With DFT-PBEsol, we obtain for the (100) facet of CoNi5 (Cmmm) (film thickness 10.4 Å) a work function of 5.02 eV. With rVV10, we obtain for CdMn2Br6 (P-31m) (remark: without LO-TO splitting) a highest Γ-point phonon frequency of 186 cm-1. Calculations on the (111) facet of fluorite-type radium difluoride (film thickness 11.0 Å) with DFT-PBEsol yield an ionisation energy of 7.05 eV. With PET-OMat-S (machine-learned potential), we obtain for YbGa (Pm-3m) a G_Hill of 22.66 GPa, an aggregate Young's modulus Y (VRH) of 60.84 GPa, a C11 of 73.83 GPa, a C12 of 59.42 GPa, a C44 of 46.40 GPa and a polycrystalline Poisson's ratio ν (Hill average) of 0.342. With optB88-vdW, we obtain for lithium on the silver site (LiAg) in silver(I) selenate (Ag2SeO4) (Fddd) (site fraction 1/8) (remark: doubtful: it includes the strain energy of another functional's geometry) a substitution energy E_sub of -3.29 eV. Calculations on a neutral bismuth-site vacancy (VBi) (site 2 of 3) in Bi3SbSTe5 (Cm) (30-atom simulation cell) with r2SCAN+D3(BJ) (remark: doubtful: the moment doesn't fit the electron count, so bands are partly filled on this k-mesh) yield a total spin moment per cell of 1.437 μB and a largest on-site spin moment of 0.250 μB. Calculations on a neutral Cu vacancy in CuPtSb (F-43m) (24-atom cell) with r2SCAN+SOC yield a mean density of states in a window of roughly ±0.4 eV centred on EF of 0.481 states/eV per atom. With hybrid DFT (HSE06), we obtain for a (001) thin film of ScTiIr (~8 Å thick, indexed on the ordered crystal's axes) a calculated energy band gap of 0.00 eV. With PBEsol+D3(BJ), we obtain for gallium on the beryllium site (GaBe) in Be2Cl3I (Cm) (site fraction 1/12) a calculated largest gap near EF of 3.125 eV and a calculated energy gap between occupied and unoccupied states of 0.420 eV. Calculations on the (10-11) facet of Ir2Cu3 (R-3m) (film thickness 6.9 Å) with hybrid DFT (HSE06) yield a work function of 4.83 eV. With DFT (r2SCAN), we obtain for a neutral P-on-Al antisite (next to 4 P) in Ga2Al2P3As (P3m1) (32-atom cell, from the pure elements) a ΔEf of 3.26 eV. With SCAN+rVV10, we obtain for a neutral O interstitial in Ti4MoSi3 (Cmmm) (32-atom cell, from the pure elements) (remark: doubtful: it includes the strain energy of another functional's geometry) a ΔEf of -3.70 eV.